Simulation summary

The (100) facet of Bi2Pb5Te8 (C2/m) was studied in r2SCAN+rVV10, where its E_surf equals 0.30 J/m^2. Within r²SCAN, O6Ta3Y (P6322) is found to have a crystal density of 9.53 g/cm^3, a formation energy ΔE_cp relative to the most competing phases of 48 meV atom⁻¹ and a crystal binding energy relative to isolated atoms of 7.47 eV atom⁻¹. The (211) facet of CoMnSi4 (Cmce) (nonmagnetic calculation) was studied in r²SCAN, where its E_surf equals 2.01 J/m^2. Sc5As4Se (I4/m) (spin-orbit: if heavy) was studied in phonons alone in r2SCAN, at 300 K, where its resistivity due to electron-phonon scattering at 300 K equals 16.79 uOhm cm and its electron λ_mfp (300 K, r2SCAN, any SOC correction applied) equals 16.5 nm. Within r2SCAN+D4, Ta3Si2N6 (R-3m) is found to have a crystal density of 9.80 g/cm^3, a formation energy ΔE_cp relative to the most competing phases of 142 meV atom⁻¹ and a Fermi-level density of states of 0.28 per eV per atom. The (001) facet of Br2F3LiMoO (P-1) was studied in r2SCAN+rVV10, where its E_surf equals 0.11 J/m^2. Within phonons alone in r2SCAN, at 300 K, Al15Tb4Zr (R-3m) is found to have an electronic mean free path ℓ at T = 300 K calculated with r²SCAN of 11.9 nm. Within r2SCAN+U+rVV10, vanadium(V) oxyfluoride (P-421m) is found to have an incompressibility of 21 GPa. boron trioxide (Pbca) was studied in r²SCAN, where its incompressibility equals 235 GPa. Measurements on B2O3 (amorphous, glass) find a bulk modulus of 14.2 GPa (ultrasonic). Ba3LaMo2O12V2 (Pn-3m) was studied in r²SCAN, where its volume equals 12.8 Å³ per atom. Within r2SCAN+D4, ZrTaTe6 (Pm) is found to have an incompressibility of 39 GPa. BeSiP2 (I-42d) was studied in r²SCAN, where its BTE-calculated LTC along the a axis at 300 K using r2SCAN equals 124.00 W m-1 K-1, its κ_lat,b (300 K, BTE, r2SCAN) equals 124.00 W m-1 K-1, its c-axis lattice thermal conductivity at 300 K from the Boltzmann transport equation with r2SCAN equals 131.02 W m-1 K-1, its mean free path above which phonons carry half of the heat at 300 K (Boltzmann transport, r²SCAN) equals 639.0 nm, its average LTC at 300 K excluding isotope scattering, from r2SCAN Boltzmann transport calculations equals 128.64 W m-1 K-1 and its 4ph scattering rate Γ_4ph normalised by the total rate for heat-carrying modes at 300 K (BTE with r2SCAN force constants) equals 5.1 %. IrSbSc (F-43m) was studied in r²SCAN, where its total magnetic moment per atom equals 0.00 μ_B/atom. MoS4W (R3m) was studied in r2SCAN+rVV10, where its volume equals 18.1 Å³ per atom. Within Boltzmann equation in PET-MAD, on a structure that the potential relaxed and DFT didn't, Be2MgO11Ta6 (P-3m1) (temperature: 300) is found to have a phonon MFP at 50% of cumulative κ_L at 300 K from the Boltzmann transport equation with an MLIP of 66.0 nm, a phonon thermal conductivity along a at 300 K from the BTE with MLIP force constants of 10.03 W m-1 K-1 and a lattice thermal conductivity κ_b at 300 K from BTE calculations with an ML potential of 10.03 W m-1 K-1. Within PBEsol, from the optical spectrum, NO15W6 (Pm) (wavelength: 555, thickness: 200) is found to have an intraband plasma energy ħω_p of 3.52 eV. Within Boltzmann equation in the hybrid HSE06, calcite-type VBO3 (R-3c) (temperature: 300) is found to have a phonon ⟨Γ/ω⟩ at 300 K (HSE06, BTE) of 0.57 % and an off-diagonal share of the lattice thermal conductivity at 300 K in an HSE06 BTE calculation of 0.83 %. Cs8Ga27Sb19 (R3) was studied in PBEsol-1/2, where its direct–fundamental bandgap difference ΔE_g (PBEsol-1/2) equals 0.00 eV. wurtzite manganese monoxide was studied in r²SCAN, where its maximum atomic magnetic moment μ_max equals 3.88 μ_B, its magnetic polarization J equals 0.00 T and its energy gain of the FM state over the most stable alternative spin configuration equals -225 meV per magnetic atom. In experiments on MnO (phase not stated), the ordered moment is 4.58 μB (for Mn, type-II antiferromagnetic phase). Within r²SCAN, pyrochlore bismuth pyrostannate is found to have a volume of 13.6 Å³ per atom. BiMg3N (P63/mmc) was studied in r²SCAN, where its theoretical energy gap equals 1.16 eV. Within r2SCAN with independent particles and HSE06's gap, at long wavelengths, 4H-gallium(II) selenide is found to have a Δn(ω→0) in the IPA of 0.017 and a static refractive index in the independent-particle approximation of 2.71. When GaSe (P-6m2) is measured, the size of the birefringence is 0.34. When GaSe (phase not stated) is measured, the refractive index is 3 (at 514 nm). Within HSE06, AsHgP (P4322) is found to have a theoretical energy gap of 0.00 eV. ZnBeS2 (P-4m2) was studied in r²SCAN, where its ε_elec from r2SCAN equals 5.21.